Computed values

GdFe4B (0001) (No. 191) by r²SCAN -> surface energy γ 2.33 J/m2